| Compound | Theory | Calculated band gap [eV] | measured |
|---|---|---|---|
| L12 AuCu3 | HSE | 0.00 | band gap 0 eV (a metal, no gap) |